| formula | functional | length of the breaking Ru-C bond in the transition state [Å] | ν_imag of the transition state (magnitude, slab frozen) [1/cm] | net charge on the adsorbate at the saddle point (Bader partitioning) [e] | zero-point energy correction to the forward activation energy [eV] |
|---|---|---|---|---|---|
| reaction Ru(CH2)Cp(CO)2* → RuCp(CO)2* + CH2* on Ru(0001) | rev-vdW-DF2 | 2.50 | 160 | -1.21 | -0.03 |